Simulation summary

Crystal & Symmetry & Functional & V/N [Å³ per atom] \\
\hline
hexagonal Fe$_{5}$Mn$_{3}$V$_{4}$ & P6$_{3}$/mmc, #194 & DFT (PBE) & 11.7 \\